DFT results

When Mg substituting for Au at the (111) coherent twin boundary in Au (Fm-3m, #225) (vs. its position in the bulk host) is calculated with PBEsol on rescaled r2SCAN geometries (VASP) (remark: not checked against measurements), the site energy at 0.0 Å from the fault center (hexagonal stacking) is -0.007 eV and the site energy at 2.4 Å from the fault center (cubic stacking) is -0.012 eV.

We ran r2SCAN on a Zn atom (neighbours O at 1.94, 1.97, 2.02 and 2.08 Å; nearest metal In at 3.00 Å; 2.35 Å from the defect) at an O vacancy (charge +2; the missing O was bonded to 1 Ga and 3 Zn; nearest metals Zn at 2.4 Å, Zn at 2.5 Å, Zn at 2.6 Å, Ga at 2.7 Å and In at 3.1 Å) in amorphous multicomponent oxide with In, Ga and Zn cations in a mole ratio of 3:2:1 (remark: not checked against measurements; a learned potential made the glass; without the cell's charged background, about 0.2 eV higher per unit of positive charge; with the core hole its sign may differ) and found that its initial-state contribution to the Zn 1s binding energy shift from the average over Zn atoms in the defect-free film is 0.33 eV and its initial-state Zn 1s core-level binding energy shift relative to the same atom in the defect-free structure is 0.82 eV.

When an Ag(i) center in tetragonal PbTiO3 (using elemental reference phases for the atomic chemical potentials) is calculated with r2SCAN with HSE06 band edges (remark: a lower state may be missing; not checked against measurements), the formation energy ΔEf with the Fermi level at the center of the bandgap is 3.30 eV and the lowest-formation-energy charge state at midgap is 1 e.

We ran rev-vdW-DF2 on the band of the symmetric W-F stretch of F bonded to Ru and W (one mode per cell) at the reacting site before the step WF4* → WF3* + F* (earlier: WF6 dissociates at its bond to F, then the fragment gives F to the face) on bare Ru(0001) (1.0 nm² cell) (remark: not checked against measurements) and found that its out-of-plane IR intensity per cell is 1.8 km/mol.

We ran r2SCAN on an In atom (with a share of the trapped electrons; neighbours O at 2.18, 2.19, 2.29 and 2.58 Å; nearest metal Zn at 2.72 Å; 2.22 Å from the defect) at an O vacancy holding one H (charge -1; as H on metal; the missing O was bonded to 2 In and 2 Zn; nearest metals Zn at 1.9 Å, In at 2.2 Å, In at 2.3 Å, Zn at 2.3 Å and Zn at 3.0 Å) in amorphous multicomponent oxide with In, Ga and Zn cations in a mole ratio of 3:1:1 (remark: a learned potential made the glass; it may ionize in a larger cell; metals trap two of the electrons, and in HSE06 such forms are almost never as stable as charge +1) and found that its change in s-orbital occupation in the atomic sphere relative to the same atom in the defect-free structure is 0.21.

We ran LDA on anatase TiO2 with 1 In for Ti and 1 Sb for Ti in 16 formula units (lowest arrangement found, stress-free, space group Pm, the ideal anatase cell's axes a ≤ b, single domain at 0 K and fixed strain) (remark: the same calculation in r2SCAN+rVV10 missed its lab check; functionals disagree on whether it's polar; the cell is polar, so this may be a frozen ferroelectric's response) and found that its relative permittivity εr in the a direction from the D–E chord between ±1 MV/cm is 65.1, its induced polarization P_ind (1 MV/cm, E ∥ a) is 5.67 μC/cm² and its energy-storage density W at E = 1 MV/cm (E ∥ a) is 2.39 J/cm³.

When the rupture of the Si–Si bond in Si(SiH3)2F-SiH3 (a cluster representing silicon) by hydrolysis in aqueous medium with H3PO4 as promoter (3 extra explicit H2O, [etchant] = 1 M, associative pathway) is calculated with r2SCAN-D4/SMD//B3LYP-D4 (remark: this method missed its lab check; the change with temperature is unreliable), the base-10 logarithm of the per-bond Eyring rate in s⁻¹ at 80 °C and an etchant concentration of 1 mol L⁻¹ is -4.7 and the base-10 logarithm of the per-bond Eyring rate in s⁻¹ at 160 °C and an etchant concentration of 1 mol L⁻¹ is -3.3.

When GaN (F-43m, #216) (sheared along [1-10] on (111), cell otherwise free to relax) is calculated with r2SCAN, the Ga-N bond length (most elongated bond of this type) under a shear strain of 17.5% is 1.969 Å, the Ga-N bond length (most elongated bond of this type) under a shear strain of 21% is 1.976 Å, the Ga-N bond length (most elongated bond of this type) under a shear strain of 24.5% is 1.984 Å, the Ga-N bond length (most elongated bond of this type) under a shear strain of 28% is 1.994 Å, the Ga-N bond length (most elongated bond of this type) under a shear strain of 31.5% is 2.005 Å and the Ga-N bond length (most elongated bond of this type) under a shear strain of 35% is 2.018 Å.

We ran rev-vdW-DF2 on SiH(CH3)3 adsorbed on the (110) face of molybdenum with an existing adlayer of 2.3 acac/nm² (1.75 nm² cell, acac: acetylacetonate) (remark: this method missed its lab check on clean surfaces; the layer has a lower arrangement that the search missed) and found that its adsorption energy ΔE_ads (exothermic negative) is -0.44 eV.

We ran HSE06 on r2SCAN geometries on a Zn atom (bonded to 4 O; 3.39 Å from the defect) at an O vacancy with one H 2.3 Å away (charge +1; as H on metal; the missing O was bonded to 1 In, 1 Ga and 2 Zn; the metals nearest to the vacant site are Ga at 2.0 Å, Zn at 2.2 Å, Zn at 2.4 Å, In at 3.0 Å and Ga at 3.1 Å) in InGaZnO4 with an amorphous structure (remark: such values missed their lab check; a learned potential made the glass; the sign means little, as η is near 1) and found that its ⁶⁷Zn quadrupolar coupling constant C_Q is 28.2 MHz.

When an extra Cr atom in amorphous Si3N4 (charge +2, Fermi level at mid-gap, mean over cells' lowest sites) is calculated with r2SCAN+rVV10 on r2SCAN geometries (remark: not checked against measurements; a learned potential made the glass; the guest binds to a flaw of the glass in some cells; the glass settled further in some cells), the heat of solution relative to bulk Cr is 0.93 eV and the solution energy relative to an isolated Cr atom is -2.81 eV.

We ran HSE06 at r2SCAN's lattice on N on O's site next to S on O's site in monoclinic HfO2 (P21/c) (charge +1, at a 3-fold site of O, C1 symmetry, local vibrational mode: the only one) (remark: its lab check passed, but had no case like this; may lie within the host's longitudinal optical band) and found that its ω_harm is 862 cm⁻¹.

When BH2OC(CH3)(CHC(CH3)(O)) adsorbed on Rh(100) is calculated with optB88-vdW//rev-vdW-DF2 (remark: the same calculation in rev-vdW-DF2 missed its lab check; a lower, chelated state may have been missed; some starts fell apart, so it may be short-lived), the adsorption energy ΔE_ads (exothermic negative) is -2.09 eV and the ΔE_form (ref. BH3(g), H2O(g), CH4(g), H2(g)) is 1.38 eV.

We ran PBEsol on HSE06 geometries on an O vacancy (charge +2; 2.8 Å into the amorphous Si2N2O from the interface; nearest its centre are O at 2.1 Å, O at 2.2 Å and Si at 2.6 Å) in a stack of Si2N2O-on-silicon system with (001) substrate orientation (remark: atoms' shifts narrowly missed their lab check; one small model of the interface) and found that its defect-induced N 1s core-level binding energy shift (initial-state approximation, mean of 2 atoms at 3.1 Å from the defect centre) is 0.66 eV, its defect-induced N 1s BE shift in the initial-state approximation (one atom, 3.2 Å from the defect center) is 0.70 eV, its defect-induced O 1s BE shift in the initial-state approximation (one atom, 3.2 Å from the defect center) is 0.61 eV, its defect-induced N 1s BE shift in the initial-state approximation (one atom, 3.3 Å from the defect center) is 0.88 eV, its defect-induced O 1s BE shift in the initial-state approximation (one atom, 3.3 Å from the defect center) is 1.05 eV and its initial-state contribution to the defect-induced Si 2p binding-energy shift ΔEB of an individual atom 3.4 Å from the defect center (algebraically lower of 2 distinct shifts at that distance) is 0.55 eV.

When the etch step CH3F(g) → CH3 (on 1 O) + F (on 1 Ge) (CH3F breaking its C-F bond) on bare rutile GeO2(110) (1.07 nm² cell) is calculated with HSE06-D3(BJ)//r2SCAN+rVV10 (remark: not checked against measurements; sensitive to the slab's thickness), the ΔE_ads prior to reaction (< 0 when bound) is -0.70 eV and the product energy minus the sum of the isolated reactant energies is -1.91 eV.

We ran r2SCAN+rVV10 on the removal of one surface atom as GeCl4(g) on (2×1) Ge(100) with H on every dimer atom, one each, after 6.3 nm⁻² of the H is displaced by Cl (1.28 nm² supercell) (remark: not checked against measurements; an upper bound) and found that its removal energy at the easiest site found, with any ligands taken from the surface is 4.59 eV.